{"compound": "alpha-cristobalite SiO2 (101) surface carrying 4.9 × 10¹⁴ single silanols/cm²", "system": "band of the O-H stretch of OH bonded to Si (one mode per cell) at the reacting site before the step O-SiH2I* + H2O → O-SiH2(OH)* + HI (earlier: SiH2I2 binds at O-H and loses I as HI), 1.6 nm² cell", "method": "PBEsol", "avg. bond length (stretching bonds) [Å]": 0.970}
{"compound": "cleavage of the Si–N bond in the oxynitride cluster model Si(OSiH3)3–NHSiH3 of silicon oxynitride by F⁻ and NH4⁺ in water", "system": "3 further explicit waters, etchant at 1 mol/L, its parts already together, associative path", "method": "LC-ωPBE-D3(BJ)/SMD//B3LYP-D4", "remark": "this method missed its lab check", "free energy of the pre-reaction complex with respect to the isolated reactants at 25 °C [kJ/mol]": 33.1, "Gibbs free energy change at 25 °C from the separated reactants to transition state 1 (Si-F bond-forming step) [kJ/mol]": 45.9, "free-energy difference at 25 °C (first intermediate, an adduct, minus separated reactants) [kJ/mol]": 24.7, "G(TS2) − G(separated reactants) for H transfer at 25 °C [kJ/mol]": 53.1, "relative Gibbs energy of the adduct INT2 (25 °C, separated reactants as zero) [kJ/mol]": 28.3, "Gibbs energy ΔG of the Si–N bond-breaking transition state TS3 at 25 °C referenced to infinitely separated reactants [kJ/mol]": 53.0}